With GW (G0W0@r²SCAN), we obtain for grossite CaAl4O7 a calculated band gap Eg of 7.2 eV.

With r2SCAN meta-GGA, we obtain for tetragonal Zr5Fe2Bi (space group I4/mcm, tetragonal) a calculated band gap Eg of 0.0 eV.

Calculations on orthorhombic KLuCoO3 (space group Cmcm, orthorhombic) with r²SCAN+U yield a calculated band gap Eg of 2.4 eV.

With r2SCAN meta-GGA, we obtain for tetragonal YScMgZn (space group P4mm, tetragonal) a calculated band gap Eg of 0.0 eV.

Calculations on monoclinic W2OF8 (space group P2/c, monoclinic) with HSE06 hybrid DFT yield a calculated band gap Eg of 2.1 eV.

With HSE06 hybrid DFT, we obtain for triclinic Li3Cr2TiO6 (space group P-1, triclinic) a calculated band gap Eg of 2.1 eV.

Calculations on cubic Cs2SeCl6 (space group Fm-3m, cubic) with r²SCAN+rVV10 yield a calculated band gap Eg of 2.7 eV.

Calculations on orthorhombic Ca2Pd3Ga4 (space group Fmmm, orthorhombic) with r2SCAN meta-GGA yield a calculated band gap Eg of 0.0 eV.

Calculations on rhombohedral K2Mn(CO3)2 (space group R-3m, rhombohedral) with HSE06 hybrid DFT yield a calculated band gap Eg of 5.3 eV.

Calculations on Pd6GaSn (space group P4/mmm) with r2SCAN meta-GGA yield a calculated band gap Eg of 0.0 eV.

With HSE06 hybrid DFT, we obtain for tetragonal Li6FeBr8 (space group I4/mmm, tetragonal) a calculated band gap Eg of 3.9 eV.

Calculations on double perovskite Ca2FeWO6 with HSE06 hybrid DFT yield a calculated band gap Eg of 2.1 eV.

With HSE06 hybrid DFT, we obtain for orthorhombic Ba2InGaS5 (space group Cmc2_1, orthorhombic) a calculated band gap Eg of 2.7 eV.

Calculations on rhombohedral Gd2TeI2 (space group R-3m, rhombohedral) with r²SCAN+rVV10 yield a calculated band gap Eg of 0.0 eV.

Calculations on cubic Cd3ZnSe4 (space group P-43m, cubic) with GW (G0W0@r²SCAN) yield a calculated band gap Eg of 1.9 eV.

Calculations on monoclinic Hg4SiSe6 (space group Cc, monoclinic) with HSE06 hybrid DFT yield a calculated band gap Eg of 0.7 eV.

With r2SCAN meta-GGA, we obtain for orthorhombic Sc4CoSe (space group Pnma, orthorhombic) a calculated band gap Eg of 0.0 eV.

With HSE06 hybrid DFT, we obtain for tetragonal LiBiO2 (space group P4/nmm, tetragonal) a calculated band gap Eg of 1.7 eV.

Calculations on monoclinic Na2Ca3Si3O10 (space group C2/c, monoclinic) with HSE06 hybrid DFT yield a calculated band gap Eg of 6.2 eV.

Calculations on trigonal KRhTe2 (space group P-3m1, trigonal) with HSE06 hybrid DFT yield a calculated band gap Eg of 1.0 eV.

With r²SCAN+rVV10, we obtain for C16H11Cl3O5 (space group P-1) a calculated band gap Eg of 1.6 eV.

With r2SCAN meta-GGA, we obtain for trigonal K3LiCu2F9 (space group P-3m1, trigonal) a calculated band gap Eg of 0.6 eV.

Calculations on monoclinic C12H10Br2O6 (space group P2_1/c, monoclinic) with r²SCAN+rVV10 yield a calculated band gap Eg of 1.8 eV.

Calculations on Y3NpPu2N6 (space group C2/m) with HSE06 hybrid DFT yield a calculated band gap Eg of 0.0 eV.